Computed values

compound, symmetry, case, method, remark, result
(411) twin boundary in rutile SnO2, -, -, DFT (PBEsol), "from thin grains and few k-points, so it can be tenths of an eV off; the two grains' band edges are offset, which narrows the gap; a lower structure may exist", topmost occupied level with respect to the bulk VBM 0.38 eV; lowest unoccupied state relative to the bulk CB minimum -0.03 eV
amorphous SiO2 with 4.1 OH per nm², -, "reaction O-H* + HfCl4 → O-HfCl3* + HCl at a full inhibitor layer of butyl(dimethylamino)dimethylsilane (bound by SiMe2(nBu)(NMe2) + H* → SiC6H15* + C2H7N; 2.1 per nm²), less one molecule per cell,, 1.45 nm² cell", r2SCAN+rVV10, one patch of a glass that a learned potential made; the slab has a lower form, TS bond length of the reacting H–Cl pair 1.43 Å; TS bond length of the reacting Hf–O pair 2.04 Å; TS bond length of the reacting O–H pair 1.39 Å; TS bond length of the reacting Hf–Cl pair 2.74 Å
gaseous Se(NH2)(NEtMe)⁻, -, "doublet, in loosely held pieces, anion of: amido(ethylmethylamido)selenium", ωB97X-D3(BJ), the ion is at best metastable, zero-point vibrational energy (ZPVE) 3.617 eV
gaseous [Zr(nPr)4]2, -, -, PBE0-D3(BJ), -, molecular dipole moment 3.25 D; HOMO energy level -6.33 eV; calculated HOMO–LUMO gap 4.96 eV; ZPE correction to the electronic energy 1938.0 kJ mol⁻¹; standard molar entropy S°_m(298 K) 1039 J/(mol K); harmonic wavenumber of the most intense infrared absorption 3109 1/cm
"Σ3 (112) symmetric tilt grain boundary about the [1-10] axis in CsCl-type RuAl, with P substituting for Ru", -, boundary loaded with 1.15 solute atoms per nm², RPBE, not checked against measurements, lowest segregation energy relative to the same kind of site in bulk RuAl (negative if bound) -1.00 eV
the gas-phase dissociative electron attachment e⁻ + RuMeCl2 → RuMeCl⁻ + Cl, -, -, CCSD(T)//ωB97X-D3(BJ), not checked against measurements, reaction threshold energy from thermochemistry at 0 K 1.47 eV
an isolated pair of neutral Mn and Lu atoms, -, "lowest electronic state found, positive if the Lu end is positive", scalar-relativistic r2SCAN, -, dipole moment with the atoms 0.7 Å apart -2.64 D; dipole moment with the atoms 0.8 Å apart -1.47 D; dipole moment with the atoms 0.9 Å apart -1.14 D; dipole moment with the atoms 1 Å apart -0.91 D; dipole moment with the atoms 1.1 Å apart -0.61 D; dipole moment with the atoms 1.2 Å apart -0.22 D
alpha-Ga2O3, "R-3c, No. 167", Fe interstitial, r2SCAN meta-GGA, this charge state isn't settled, Bader charge of the Fe atom in charge state +5 1.93 e; Bader charge of the Fe atom in charge state +2 1.37 e
"thermal atomic layer deposition of Mo on Mo(110) using Mo(C6H6)(CO)3, HI and H2, pulsed in that order", -, "doses: 10 Pa for 2 s then 100 Pa for 10 s then 100 Pa for 10 s, with 5 s purges", a mean-field microkinetic model on RPBE//rev-vdW-DF2 (worse than guessing on published processes), "this model missed its lab check; the model has no sink for the precursor's carbon, so any that stays limits growth; self-limited growth, with solid C favoured; the precursor alone deposits more if its residues can form a compound; growth that counts as self-limited may still rise with the dose", net number of Mo atoms deposited per unit area per cycle at 300 °C 5.1 atoms/nm²
reaction Ni(acac)2(g) + 3/2 [Al(N(CH3)2)3]2(g) → NiAl(s) + 2 Al(N(CH3)2)2(acac)(g) + 5 CH3NCH2(g) + 5/2 H2(g), -, acac: acetylacetonate, rev-vdW-DF2, "this method missed its lab check, putting depositions too far uphill", electronic reaction energy ΔEr 4.60 eV; reaction Gibbs energy at 200 °C with all gaseous species at partial pressures of 1 bar -1.86 eV; reaction Gibbs energy at 300 °C with all gaseous species at partial pressures of 1 bar -3.00 eV; reaction Gibbs energy at 400 °C with all gaseous species at partial pressures of 1 bar -4.14 eV
reaction Mo(N(CH3)2)2(NH3)* → Mo(N(CH3)2)2* + NH3* on Mo/N-terminated β-Mo2N(001), -, -, harmonic transition-state theory on rev-vdW-DF2, this method missed its lab check on barriers; the program warned about an electronic state, log10 of the backward rate constant in site⁻¹ s⁻¹ at 300 °C and unit coverages 4.4
amorphous In-Ga-Zn oxide (In:Ga:Zn = 1:4:1), -, "Ga atom (bonded to 4 O at 1.82 to 1.88 Å), defect-free, quenched sample 2", r2SCAN with semicore states, such values missed their lab check; a learned potential made the glass, ⁷¹Ga NMR quadrupolar coupling parameter C_Q 15.8 MHz
beta-Si3N4, P63/m, "Fe on Si's site, charge -2, spin 2, about Cs symmetry, nucleus: N with 2 Si at 1.65 Å and 1 Fe at 1.95 Å, 1.95 Å from the atom with the most spin", DD-PBE0 on HSE06 geometries, -, ¹⁴N isotropic hyperfine coupling constant 2.77 MHz; ¹⁴N anisotropic hyperfine constant b (A∥ = a + 2b) 0.60 MHz; quadrupolar coupling constant CQ for nitrogen-14 1.34 MHz; atomic spin population (Voronoi partitioning) 0.073 electrons
Mg2Ni3Si, "R-3m, No. 166", -, r2SCAN + SOC, not checked against measurements, combined area of the spin-up and spin-down Fermi surfaces 18.5 Å⁻²; ⟨vF⟩ 4.55 ×10⁵ m/s; density of states at the Fermi level 0.390 states/(eV atom)
the gas-phase dissociation Ga(CH2tBu)Cl2⁻ → Ga(CH2tBu)Cl + Cl⁻, -, -, ωB97M-V//ωB97X-D3(BJ), not checked against measurements, energy change on dissociation at 0 K 1.94 eV
"2 QL α-In2Se3 film (octahedral sides out, tetrahedral sides in) sheared from AcBbA BcCaB to AcBbA CaAbC stacking order", -, "0.5 GPa out-of-plane compression, bottom-to-top site notation, anions capitalized", r2SCAN+rVV10, "this method missed its lab check; a layer's own planes slip at some shifts, so it may keep its form only by symmetry", shear soliton width (Frenkel-Kontorova model) 3.23 nm
monoclinic HfO2, P21/c, "Si on Hf's site, net spin 1 μB at charge -1 and 0 μB at charge -2", HSE06 hybrid DFT, such values missed their lab check, "lattice relaxation energy in charge state -1, starting from the relaxed structure of charge state -2 1.25 eV; S (q = -1, from the q = -2 geometry) 24; effective vibrational energy ħΩ of the charge -1 state along the -1/-2 configuration coordinate 47 meV; lattice relaxation energy in charge state -2, starting from the relaxed structure of charge state -1 1.05 eV; S (q = -2, from the q = -1 geometry) 21; effective vibrational energy ħΩ of the charge -2 state along the -1/-2 configuration coordinate 42 meV"
hydroxylated monoclinic ZrO2(-111) facet bearing 4.5 bridging OH groups per square nanometer, -, "bis(ethylcyclopentadienyl)ruthenium adsorbed on a full inhibitor layer of aniline (bound by aniline + OH* → C6H6N* + H2O; 2.3 per nm²), less one molecule per cell,, lateral cell area: 1.33 nm²", transition-state theory on HSE06-D3(BJ)//r2SCAN+rVV10, not checked against measurements; with estimated vibrations, "kB T² d ln k_des/dT for molecular desorption at 250 °C 1.33 eV; lg(k_des/s⁻¹), molecular desorption, T = 150 °C 2.3; lg(k_des/s⁻¹), molecular desorption, T = 250 °C 5.4; lg(k_des/s⁻¹), molecular desorption, T = 350 °C 7.4"
amorphous Ta2O5 with 4.7×10¹⁴ OH/cm², -, "reaction [C6H5N]H* + MoO2Cl2 → [C6H5N]MoOCl2(OH)* at a full inhibitor layer of aniline (bound by aniline + OH* → C6H6N* + H2O; 3.9 per nm²), supercell area 1.27 nm², p_gas = 10 Pa", transition-state theory on optB88-vdW//r2SCAN+rVV10, "not checked against measurements; one patch of a glass that a learned potential made; the product can fall back, so it assumes a further step that takes 1 s; the slab has a lower form; with estimated vibrations", "base-10 logarithm of the per-site net rate in s⁻¹ at 250 °C, assuming no competing reactions -17.4; base-10 logarithm of the per-site net rate in s⁻¹ at 400 °C, assuming no competing reactions -16.8; base-10 logarithm of the per-site net rate in s⁻¹ at 550 °C, assuming no competing reactions -16.5"
tetragonal (P42/nmc) ZrO2 co-doped with 12.5 at.% Lu and 12.5 at.% Ta (cation basis), -, "0 GPa, Zr24Lu4Ta4O64 quasirandom supercell, single configuration", HSE06 hybrid DFT, not checked against measurements, calculated band gap Eg (counting any defect levels) 5.4 eV
WCl2⁻ formation by gas-phase elimination of atomic S from WSCl2⁻, -, -, ωB97M-V//ωB97X-D3(BJ), not checked against measurements; a ground state's spin is unsure, energy change on dissociation at 0 K 5.41 eV
amorphous In-Zn mixed oxide with a molar In-to-Zn ratio of 1:1, -, "In atom (neighbours O at 2.11, 2.16, 2.26, 2.30 and 2.38 Å; H at 1.86 Å; nearest metal Zn at 3.18 Å; 1.86 Å from the defect) at an O vacancy holding one H (charge +1; as H on metal; the missing O was bonded to 4 In; nearest metals In at 2.1 Å, In at 2.2 Å, In at 2.8 Å, Zn at 3.2 Å and In at 3.2 Å)", r2SCAN meta-GGA, "such values missed their lab check, which had only other elements; a learned potential made the glass; includes a lasting rearrangement of the glass", ¹¹⁵In NMR quadrupolar coupling parameter C_Q -249 MHz; asymmetry ηQ of the quadrupole coupling tensor 0.79
MgO, -, "pair made of B on the Mg site and a missing O atom, minimum-energy configuration at every charge state", HSE06 hybrid DFT, not checked against measurements, "variation in defect formation energy with Fermi level at the top of the valence band, charge state +1, isotropic volume change of -1.5% 48 meV; variation in defect formation energy with Fermi level at the top of the valence band, charge state +1, isotropic volume change of +1.5% -59 meV; change in defect formation energy at -2% biaxial strain in the (001) plane, most favorable orientation, charge state +1, Fermi level at the VBM 80 meV; change in defect formation energy at +2% biaxial strain in the (001) plane, most favorable orientation, charge state +1, Fermi level at the VBM -124 meV; change in defect formation energy at -1% strain under uniaxial stress along [110] for charge state +1, most favorable orientation, Fermi level at the VBM 16 meV; change in defect formation energy at +1% strain under uniaxial stress along [110] for charge state +1, most favorable orientation, Fermi level at the VBM -11 meV"
LuPtSi, "Pnma, No. 62", "geometry optimized at the r²SCAN level, axis convention b < a < c", r2SCAN + SOC, -, "ρλ along the a axis at constant λ 29.1 ×10⁻¹⁶ Ω m²; product of bulk resistivity and electron mean free path for current along b, with constant mean free path 10.3 ×10⁻¹⁶ Ω m²; (ρ₀λ)_c, constant mean free path 29.7 ×10⁻¹⁶ Ω m²; ρ×λ figure of merit (constant mean free path, from the isotropic average of the conductivity tensor) 18.2 ×10⁻¹⁶ Ω m²"